Computed values

crystal & symmetry & method & remark & result \\
\hline
monoclinic Sn3Cd2O8 & C2/m & r2SCAN & doubtful & reciprocal of the direction-averaged inverse hole effective mass 2.840 m_0 \\
HgZn4Te5 & I-4 & r2SCAN & - & reciprocal of the direction-averaged inverse hole effective mass 0.194 m_0; arithmetic mean of the Voigt and Reuss shear moduli 22.50 GPa; Hill-averaged Young's modulus 58.33 GPa; second-order elastic constant C11 72.41 GPa; second-order elastic constant C12 32.26 GPa; second-order elastic constant C13 38.15 GPa \\
trigonal ScLiTe2 & P3m1 & TM & - & reciprocal of the direction-averaged inverse hole effective mass 0.297 m_0 \\
tetragonal ReRb2CsO4 & I-4 & PBEsol & - & reciprocal of the direction-averaged inverse hole effective mass 3.398 m_0; arithmetic mean of the Voigt and Reuss shear moduli 11.88 GPa; Hill-averaged Young's modulus 31.36 GPa; second-order elastic constant C11 66.71 GPa; second-order elastic constant C12 25.13 GPa \\
monoclinic BiLaNa2Te4 & P2/m & WC & doubtful & reciprocal of the direction-averaged inverse hole effective mass 0.404 m_0 \\
triclinic ordered CuIn0.5Al0.5Te0.5Se1.5 & P1 & r2SCAN & - & reciprocal of the direction-averaged inverse hole effective mass 0.297 m_0 \\
cubic ordered Mg0.5Zn0.5TlF3 & Fm-3m & AM05+U & doubtful & reciprocal of the direction-averaged inverse hole effective mass 1.659 m_0 \\
trigonal K3H2Cl & P-3m1 & TASK & doubtful & reciprocal of the direction-averaged inverse hole effective mass 5.861 m_0 \\
orthorhombic ScInO3 & Imma & optB88-vdW & - & reciprocal of the direction-averaged inverse hole effective mass 1.071 m_0 \\
Pb3Zn2Te5 & I-4m2 & r2SCAN+rVV10 & - & reciprocal of the direction-averaged inverse hole effective mass 0.398 m_0 \\
Mg2Zn2STe2Se & Pm & r2SCAN & - & reciprocal of the direction-averaged inverse hole effective mass 0.514 m_0; highest Γ-point phonon frequency of the simulation cell 344.4 cm-1; mixing enthalpy with respect to Pmm2 Mg2Zn2STe3 and Pmm2 Mg2Zn2SSe3 7.047 meV atom⁻¹ \\
monoclinic SrK2I4 & C2/m & SCAN & doubtful & reciprocal of the direction-averaged inverse hole effective mass 1.923 m_0 \\
monoclinic ScLuCCl2 & P2/m & HSE06+D3(BJ) & - & reciprocal of the direction-averaged inverse hole effective mass 0.832 m_0; arithmetic mean of the Voigt and Reuss shear moduli 33.41 GPa; Hill-averaged Young's modulus 82.90 GPa; highest Γ-point phonon frequency of the simulation cell 615.3 cm-1; mixing enthalpy with respect to R-3m Lu2CCl2 and R-3m Sc2CCl2 12.95 meV atom⁻¹; isotropic Poisson ratio (VRH) 0.240 \\
tetragonal ordered NaGa0.5Al0.5O2 & I-4 & mBEEF & doubtful & reciprocal of the direction-averaged inverse hole effective mass 3.241 m_0 \\
triclinic ordered AgIn0.5Ga0.5Br2I2 & P1 & PBEsol & - & reciprocal of the direction-averaged inverse hole effective mass 0.876 m_0; arithmetic mean of the Voigt and Reuss shear moduli 3.58 GPa; Hill-averaged Young's modulus 9.04 GPa; highest Γ-point phonon frequency of the simulation cell 253.1 cm-1; mixing enthalpy with respect to P1 AgGaBr2I2 and P1 AgInBr2I2 0.689 meV atom⁻¹; isotropic Poisson ratio (VRH) 0.263 \\
trigonal ordered MoSe1.25Te0.75 & P3m1 & r2SCAN+rVV10 & - & reciprocal of the direction-averaged inverse hole effective mass 1.299 m_0 \\